## isolated slab with 6 metal-atom layers built from bulk ferroelectric Pca21 HfO$_{2}$ in the (001) orientation, polar axis c, with 2 × (O added as a peroxide) on each face per 26 Å² cell, faces named by its polarization as cut
r2SCAN+rVV10 results
remark: not checked against measurements; the film left that phase as it relaxed, and what it became depends on the search; the k-mesh can miss a band edge
ionisation energy (polarization's positive face): 7.70 eV
ionisation energy (polarization's negative face): 7.69 eV
electron affinity (polarization's positive face): 4.21 eV
electron affinity (polarization's negative face): 4.21 eV
theoretical band gap (counting any surface states): 3.49 eV